Simulation summary

[HSE06 ΔSCF on r2SCAN+rVV10 geometries] HfO2(-111) (monoclinic, hydroxylated, 2.3 terminal OH nm⁻² + 2.3 bridging OH nm⁻²), surface Hf atom (bonded to 7 O; 1.6 Å below the adsorbate-free surface's top heavy atom) beside intact adsorbed SiH2(NMe2)2, coverage 0.76 × 10¹⁴ cm⁻² (remark: its lab check passed, but had no case like this; its calibration, in a metal, may not carry over; a bond of the surface opens; less sure for a transition metal in a compound): core-level Hf 4f7/2 binding energy (from the vacuum level of the adsorbate-free surface, calibrated to one measured line) = 21.22 eV